Computed values

| crystal | symmetry | case | functional | remark | ω_max(Γ) [cm^-1] |
|---|---|---|---|---|---|
| SrCaSb | No. 139 | external pressure of 2 GPa | MACE-MPA-0+D3(BJ) (machine-learned potential) | without LO-TO splitting | 222 |
| Ca2SF2 | P-3m1 | +3% shear strain between [0001] and [1-100] | AM05 | without LO-TO splitting | 330 |
| Ti2RhPdGa2 | P-6m2 | - | PBEsol | without LO-TO splitting | 303 |
| Hf2VMoGa2 | No. 115 | - | PBEsol | without LO-TO splitting | 275 |
| ordered Hg0.5Cd0.25Zn0.25Te | No. 82 | - | PET-OMAD-S (machine-learned potential) | without LO-TO splitting | 174 |
| Mg3Au2Cu | No. 65 | - | HSE06 | without LO-TO splitting | 273 |
| Na2LiRhH6 | No. 164 | (0001) plane strained biaxially by -1.6% | PET-MAD-S 1.6 (machine-learned potential) | without LO-TO splitting | 1910 |
| Rb3CuI2 | No. 71 | (001) plane strained biaxially by +1.5%, remaining dimensions unchanged | HSE06 | without LO-TO splitting | 68 |